Compound, Symmetry, Method, Calculated band gap E_g [eV]
Ni4Au2CuAgPb8, C2/m, DFT-HSE06, 0.00
Ba3CaHf2S8, P-3m1, M05-2X, 5.50
Sn2SiPTe2, P-4m2, rVV10, 0.00
NaCaTiBiO6, F-43m, rMS-RPBEl, 1.06